First-principles data

indium arsenide (space group F-43m), coherent twin boundary with (111) as the twin plane, rotational twin, 2% biaxial compressive strain in-plane, periodic images 36 Å apart; HSE06 on r2SCAN geometries (remark: not checked against measurements; a shift away from the gap comes only from the repetition); calculated band gap reduction -0.003 eV; valence band maximum relative to that of the perfect crystal 0.005 eV; E_CBM − E_CBM(perfect crystal) 0.008 eV
rhodium (space group Fm-3m), vacancy-trapped phosphorus, equilibrated vacancies, P_PH3 = P_H2 = 1 bar, provided no compound phase forms; DFT (r2SCAN) (remark: not checked against measurements; it has a very soft mode at the vacancy, so its vibrations are rough; beyond the dilute limit, so only a formal value); log10 of the phosphorus solubility (atoms per host atom) at 100 °C 8.4; log10 of the phosphorus solubility (atoms per host atom) at 400 °C 6.0; log10 of the phosphorus solubility (atoms per host atom) at 800 °C 5.1
reaction 1/2 [CoCl2]2(g) + 6 SiH3Cl(g) → CoSi2(s) + 4 SiCl2(g) + 9 H2(g); RPBE//rev-vdW-DF2 (remark: this method missed its lab check, putting depositions too far uphill); E_elec(products) − E_elec(reactants) 2.11 eV; ΔG at 200 °C with each gas at 1 bar -1.87 eV; ΔG at 300 °C with each gas at 1 bar -2.60 eV; ΔG at 400 °C with each gas at 1 bar -3.34 eV
indium zinc oxide (amorphous, 1 In per 2 Zn), O atom (bonded to 1 In and 2 Zn; 2.83 Å from the defect) at interstitial H (charge -1; as a hydroxyl; nearest metals Zn at 2.4 Å, In at 2.4 Å, In at 2.8 Å, Zn at 3.0 Å and In at 3.0 Å); LAK on r2SCAN geometries (remark: such values missed their lab check; a learned potential made the glass; it may ionize in a larger cell; metals trap two of the electrons, and in HSE06 such forms are almost never as stable as charge +1); ¹⁷O quadrupole coupling constant (C_Q) 4.77 MHz
amorphous InGaZnO4 quenched at 270 K/ps, O atom (bonded to 3 In and 1 Ga; 2.89 Å from the defect) at an O vacancy holding one H (charge -1; as H on metal; the missing O was bonded to 2 In, 1 Ga and 1 Zn; nearest metals Ga at 1.8 Å, Zn at 1.9 Å, In at 2.3 Å, In at 3.5 Å and In at 3.6 Å); HSE06 on r2SCAN geometries (remark: such values missed their lab check; a learned potential made the glass; metals trap two of the electrons, and in HSE06 such forms are almost never as stable as charge +1; includes a lasting rearrangement of the glass); ¹⁷O quadrupole coupling constant (C_Q) 1.87 MHz
RuO(chd) adsorbed on Ru(0001), chd: 1,3-cyclohexadiene; rev-vdW-DF2 (remark: this method missed its lab check); formation energy relative to Ru(s), CH4(g), H2O(g) and H2(g) 5.14 eV
SiO adsorbed on the (10-12) facet of TaSi2 with Si as the terminating layer; optB88-vdW//rev-vdW-DF2 (remark: the same calculation in rev-vdW-DF2 missed its lab check on binding energies); harmonic Gibbs free energy of adsorption at 10 Pa and 200 °C -1.34 eV; harmonic Gibbs free energy of adsorption at 10 Pa and 300 °C -1.09 eV; harmonic Gibbs free energy of adsorption at 10 Pa and 400 °C -0.84 eV
aqueous [VO2(C4H6O6)(H2O)3]⁺, octahedral, singlet, ligand bound by 1 carboxyl O, protonated at alcohol O ×2 and carboxyl O ×2; ligand, in any protonation state: L-tartrate; ωB97M-V/SMD//B3LYP-D4 with 12 explicit outer waters; summed IAO partial charge of the outer waters 0.50 e
amorphous Ga2O3, O atom (of those within 4 Å) whose 1s level changes most at an O vacancy holding one H (charge +1); DFT (r2SCAN) (remark: such values missed their lab check; a learned potential made the glass; some sites include a lasting rearrangement of the glass); mean magnitude of the ¹⁷O quadrupolar coupling constant C_Q over 12 sites 5.81 MHz; ¹⁷O C_Q magnitude (min of 12 sites) 4.26 MHz; largest absolute ¹⁷O quadrupole coupling constant C_Q among 12 sites 7.37 MHz; SD (1σ) of abs(C_Q) for ¹⁷O over 12 sites 0.98 MHz
TaRuTe4 (space group Pmn21), r²SCAN geometry, a < b < c setting; HSE06 + Boltzmann transport with a constant relaxation time (remark: the same calculation in r2SCAN missed its lab check on Hall coefficients for a constant mean free path; without dispersion, so weakly bound layers or chains may lie too far apart; a component's sign depends on the scattering that is assumed; so anisotropic that a polycrystal's value can lie far from the mean); 295 K ordinary Hall coeff. (low field, B along a, − for electrons, + for holes) 86.6 ×10⁻¹⁰ m³/C; ordinary low-field Hall coefficient RH for B ∥ b at 295 K (negative for electrons) 7.25 ×10⁻¹⁰ m³/C; low-field ordinary Hall coefficient RH at 295 K for B ∥ c -8.75 ×10⁻¹⁰ m³/C; ordinary RH at 295 K (low-field limit, directional average, negative if electron-like) 28.4 ×10⁻¹⁰ m³/C
amorphous porous organosilicate (SiCOH) with a 2:3 molar ratio of methyl groups to silicon (Si27C18O45H54 structural model), reaction Si-O + NH3 → Si-NH2 + H-O of one molecule with one Si-O bond, precursor state, intact molecule beside a representative 1.63 Å bond in a 137° Si–O–Si bridge, target Si bound to 4 O, departing O to 2 Si; r2SCAN+rVV10 (remark: the glass is a bond-switching model); Si–O distance (attacked atom to leaving atom) 1.61 Å; Si···N separation of the attacked centre and the guest molecule's N 3.27 Å; distance between the attacking molecule's nitrogen and the transferring hydrogen 1.02 Å; r(leaving O···transferred H) 2.73 Å
rutile GeO2 (space group P42/mnm), F on O's site, charge +1, no free-carrier scattering, 1e20 defects/cm³, 300 K, relaxation-time approximation; r2SCAN + T-matrix and Boltzmann transport (remark: this method missed its lab check on dopants that give free carriers; the defect's scattering is probably a little low); cut-off frequency below which phonon modes account for 50% of the lattice heat conduction 3.9 THz; MFP below which phonons contribute 50% of the lattice thermal conductivity 72 nm
electron-induced dipolar dissociation (DD) of an isolated RhBr molecule into Rh⁺ and Br⁻; PBE0-D3(BJ)//ωB97X-D3(BJ) (remark: not checked against measurements; an atom's spin-orbit lowering may be too small); 0 K thermochemical limit for the reaction 7.36 eV
gas-phase dissociative electron attachment e⁻ + SiMe(CF3) → Si(CF3) + CH3⁻; PBE0-D3(BJ)//ωB97X-D3(BJ) (remark: not checked against measurements); 0 K thermochemical limit for the reaction 3.26 eV
the gas-phase reaction InH2Cl → InH2 + Cl; ωB97M(2)//PBE0-D3(BJ) (remark: not checked against measurements); enthalpy of bond dissociation at 298 K 411.6 kJ/mol
clean TiN(100), Si atom (in C3H9Si; bonded to 3 C, and to N of the surface) of the adsorbed product of the step SiMe3Cl → SiMe3* + Cl*, coverage 0.86 × 10¹⁴ cm⁻²; r2SCAN ΔSCF on r2SCAN+rVV10 geometries (remark: not checked against measurements; the product may have lower forms); Si 2p3/2 core-level shift (CLS) referenced to Si with 3 C and one Cl as neighbors in the free chlorotrimethylsilane molecule, with the adsorbate-free substrate's work function added -2.59 eV; initial-state part of the Si 2p3/2 shift (relative to Si bonded to 3 C and Cl in gaseous SiMe3Cl, after adding the adsorbate-free surface's work function) -0.46 eV; final-state (screening) part of the Si 2p3/2 shift (relative to Si bonded to 3 C and Cl in gaseous SiMe3Cl, after adding the adsorbate-free surface's work function) -2.13 eV
clean (110) surface of InP following HCl adsorption to a coverage of 2.0 molecules/nm², removal of one surface atom as InCl(g), cell area 1.47 nm²; HSE06//r2SCAN+rVV10 (remark: not checked against measurements; an upper bound); removal energy at the easiest site found, with any ligands taken from the surface 2.66 eV
clean Si0.75Ge0.25(001)-2×1, band of the scissor of SiH2 bonded to two Si (mixed with the scissor of SiH2 bonded to Si; one mode per cell) at the reacting site after the step Si2H6(g) → Si2H5* + H* (at the two atoms of one dimer (bare Si and bare Si)), simulation cell of 2.4 nm²; r2SCAN+rVV10 (remark: the product may have lower forms); contribution of the assigned motion to the band 76 %
isolated neutral N–Na atom pair, spin-polarized (unrestricted), lowest state found; scalar-relativistic r2SCAN; net unpaired electron count at an internuclear distance of 0.7 Å 0.00; net unpaired electron count at an internuclear distance of 0.8 Å 0.00; net unpaired electron count at an internuclear distance of 0.9 Å 0.00; net unpaired electron count at an internuclear distance of 1 Å 0.00; net unpaired electron count at an internuclear distance of 1.1 Å 0.00; net unpaired electron count at an internuclear distance of 1.2 Å 0.00
amorphous In-Zn oxide (In:Zn = 5:1), O atom (bonded to 4 In; 3.28 Å from the defect) at interstitial H (charge +1; as a hydroxyl; nearest metals In at 2.6 Å, In at 2.7 Å, In at 2.7 Å, In at 2.8 Å and In at 3.0 Å); LAK on r2SCAN geometries (remark: such values missed their lab check; a learned potential made the glass); ¹⁷O quadrupole coupling constant (C_Q) 1.45 MHz
Ti2Cd (space group I4/mmm), crystal structure from r2SCAN; LAK + Boltzmann transport with a constant mean free path (remark: the same calculation in r2SCAN missed its lab check; a component's sign depends on the scattering that is assumed); 295 K ordinary Hall coeff. (low field, B along a, − for electrons, + for holes) 9.49 ×10⁻¹⁰ m³/C; low-field ordinary Hall coefficient RH at 295 K for B ∥ c -7.67 ×10⁻¹⁰ m³/C; ordinary RH at 295 K (low-field limit, directional average, negative if electron-like) 3.77 ×10⁻¹⁰ m³/C
NH3 adsorbed on bare Nb(110), coverage 0.81 per nm², intact; r2SCAN+rVV10; Q_Bader(adsorbate), net 0.03 e; ΔΦ_ads -0.71 eV
BCl2 adsorbed on α-cristobalite SiO2(101) with 4.9 × 10¹⁴ single silanols per cm², coverage 0.61 per nm², reacted: split into BOHCl (with OH from the surface, unbound) and Cl (on Si), 1 B-Cl bond opened; ωB97M-V//r2SCAN+rVV10 (remark: the same calculation in r2SCAN+rVV10 missed its lab check; other products may be lower); reactive adsorption energy relative to the gas-phase molecule (negative = exothermic) -0.86 eV
pentatungsten trisilicide (space group I4/mcm), off-center N_Si, Si at the 8h position; PBEsol + defect scattering theory (remark: not checked against measurements; spin-orbit coupling would change it; another form has nearly the same energy); isotropic average of the dilute-limit defect resistivity per at.% 50.4 μΩ cm per at.%
the gas-phase dissociation ReCl5⁺ → ReCl4 + Cl⁺; ωB97M-V//ωB97X-D3(BJ) (remark: not checked against measurements); dissociation energy D_0 5.89 eV
a-In–Ga–Zn–O with cation ratio In:Ga:Zn = 2:1:2, Zn atom (bonded to 4 O; 3.74 Å from the defect) at interstitial H (charge -1; as a hydroxyl; nearest metals Ga at 2.5 Å, Ga at 2.6 Å, Zn at 2.7 Å, Zn at 2.7 Å and Zn at 3.0 Å); LAK on r2SCAN geometries (remark: such values missed their lab check; a learned potential made the glass; it may ionize in a larger cell; metals trap two of the electrons, and in HSE06 such forms are almost never as stable as charge +1; includes a lasting rearrangement of the glass); ⁶⁷Zn NQCC (C_Q) -17.1 MHz
free-standing (110) slab of tetragonal (P42/nmc) HfO2 with 8 cation layers, 2 adsorbed H2O per face per 26 Å² surface unit cell, indices based on a 3.6 × 3.6 × 5.2 Å unit cell; r2SCAN+rVV10 (remark: not checked against measurements; it may have no barrier to the lower form; only metastable); excess energy over the bulk monoclinic (P21/c) polymorph and free H2O molecules at 0 K 77.3 meV per cation; ΔE above the lowest-energy configuration found for the same film 40 meV per cation
bcc Mo(211) roughened by 0.25 monolayer of its own atoms on random lattice sites, average of 2 samples, 146 Å² surface supercell; PBEsol + Boltzmann transport (remark: the same calculation in r2SCAN missed its lab check); diffuse scattering fraction 1 - p (0 for specular scattering) 0.755; excess resistivity × film thickness per surface, thick-film limit, mean over current directions 8.41 μΩ cm nm; thickness-normalised excess resistivity Δρ·d for one surface of a thick film, current in the [1-1-1] direction 7.49 μΩ cm nm; thickness-normalised excess resistivity Δρ·d for one surface of a thick film, current in the [01-1] direction 9.34 μΩ cm nm
wurtzite GaN carrying Zn on the cation sublattice at 8.33% site occupancy and O on the anion sublattice at 8.33% site occupancy, cell relaxed to zero stress, single Ga44Zn4N44O4 SQS, lowest-energy polarization inversion path found with no imposed uniformity, 48 f.u.; HSE06 on r2SCAN+rVV10 geometries; calculated band gap Eg (at the transition state) 2.83 eV
diamond cubic Si (space group Fd-3m), interstitial C next to interstitial O, charge +1, spin 1/2, about Cs symmetry, nucleus: Si with 4 Si at 2.33 to 2.36 Å, 3.16 Å from the atom with the most spin, mean of 2 alike; hybrid DFT (HSE06) (remark: sensitive to the k-mesh; the isotropic part lacks core polarization); ²⁹Si HFC Axx (principal value of smallest magnitude) -26.2 MHz; median-magnitude eigenvalue of A(²⁹Si) -27.2 MHz; silicon-29 hyperfine interaction along the principal axis of strongest coupling -42.4 MHz
bare NiSi(010) slab cut from the Pnma cell with b as its shortest edge, HfCl4 adsorbed on a full inhibitor layer of butanethiol (bound by BuSH → C4H9S* + H*; 4.4 per nm²), less one molecule per cell,, supercell area of 1.13 nm²; rev-vdW-DF2//r2SCAN+rVV10 (remark: not checked against measurements; includes a rearrangement of the surface; the reference layer relaxed to a lower form; the slab has a lower form); molecular adsorption energy, E(surface + molecule) − E(surface) − E(molecule) -1.14 eV
polar o-ZrO2 with 6.25% of the cations replaced by Gd and 1.56% of the O sites left vacant as compensation, (001) film, εxx = εyy = -2%, single SQS cell (Zr30Gd2O63); DFT (r2SCAN) (remark: not checked against measurements; 4f levels left out); calculated band gap Eg (counting any defect levels) 4.06 eV